crystal	space group	case	functional	result
Ta3WMo	C2/m	(010) surface, 9.1 Å film	HSE	work function 4.8 eV
TiHf$_3$S$_5$Se$_3$	-	two-dimensional crystal	GGA-PBEsol	a 7.169 Å; lattice constant b 7.170 Å; vertical distance between the top and bottom atoms 3.084 Å
strontium manganese tin oxide (Sr$_2$Mn$_2$SnO$_8$)	C2/m, no. 12	-	GGA-PBEsol	bulk modulus B$_0$ 126 GPa
intermetallic Hf$_2$CoSn	P2$_1$/m, no. 11	-	PBEsol+DMFT	largest screened d-shell local moment in the paramagnetic phase 0.129 μ_B; maximum instantaneous local moment of a d shell 1.439 μ_B; quasiparticle mass enhancement 1/Z 1.085